Calculated properties

SG4 predicts that HfNb2WN2 (P4mm) has a density of states within about 0.4 eV of the Fermi level of 0.677 states/eV per atom.
DFT-PBEsol gives NbIr3 (P63/mmc) an elastic constant C33 of 696.3 GPa, an elastic constant C44 of 180.2 GPa, a Poisson's ratio (Hill average) of 0.251, a longitudinal speed of sound in a polycrystal of 5.716 km/s, a transverse speed of sound in a polycrystal of 3.297 km/s and an elastic Debye temperature of 445.7 K.